First-principles data

Calculations on Mg4Hf4Cu3AgCd4 (P-43m, no. 215) with PET-MAD-S 1.6 (machine-learned potential) yield a G_VRH of 38.68 GPa, a VRH-averaged elastic modulus E of 102.4 GPa, a C11 of 124.9 GPa, a C12 of 83.05 GPa, a C44 of 58.29 GPa and a ν (Hill average) of 0.324.
Calculations on TaNb2W4Cr (R-3m, no. 166) with MACE-MPA-0 (machine-learned potential) yield an enthalpy of formation of 0.0 eV atom⁻¹.
With PBEsol, we obtain for AgCuZnSiSe4 (I-4, no. 82) a calculated band gap Eg of 0.3 eV.
Calculations on Ba2BiTaO6 (R-3) (-2.4% uniaxial strain along [11-20]) with PBEsol (remark: doubtful: the cells may differ in a second way, such as a distortion that only some of them made, so their differences needn't come from the stated change) yield an average volume per atom of 15 Å^3/atom.
Calculations on CoPd2Ni9 (P4/mmm, no. 123) with MS-B86bl (remark: doubtful: it includes the strain energy of another functional's geometry) yield an enthalpy of formation of 0.0 eV atom⁻¹.
Calculations on Mg3HgTeSe3 (Ima2, no. 46) with RS-DDH yield a calculated band gap Eg of 2.0 eV.
With PBEsol, we obtain for BaRu2SiP (I4mm, no. 107) (-3% uniaxial strain along [001], other dimensions held) a calculated band gap Eg of 0.0 eV.
With r2SCAN, we obtain for ordered W0.6Mo0.4Ru (P4/mmm, no. 123) an average volume per atom of 15 Å^3/atom.
Calculations on SrC2-II (C2/c) with HSE06 yield a calculated direct gap Eg,dir of 3.828 eV.
With r2SCAN, we obtain for TiHf2VO8 (C222, no. 21) (-2% biaxial strain in the (100) plane) a cell parameter a of 5.594 Å, a cell parameter along the b axis of 9.836 Å, a cell parameter along the c axis of 5.392 Å, a theoretical density of 6.535 g/cc, a ⟨dNN⟩ of 1.952 Å and a strain component in the direction normal to (100) of 2.537 %.
With HSE06, we obtain for Cu2Fe5Pd (Imm2, no. 44) a near-Fermi-level density of states (DOS, window half-width ≈ 0.2 eV) of 0.314 states/eV per atom, a spin polarization near EF of -30.80 % and a highest spin moment of any atom of 3.240 μ_B.
With HSE06, we obtain for BeAg2SiTe4 (I-42m, no. 121) a calculated band gap Eg of 0.8 eV.